Simulation summary

Fe on Zr's site in monoclinic ZrO2 (P21/c) (charge +2, spin 3, about C1 symmetry, nucleus: Zr with 7 O at 2.04 to 2.28 Å, 3.13 Å from the atom with the most spin) was studied in PBEsol on HSE06 geometries (remark: hardly checked against measurements for such a metal; not a gapped ground state in this method; the isotropic part lacks core polarization), where its axial ⁹¹Zr hyperfine coupling b (A∥ = a + 2b) equals -0.56 MHz.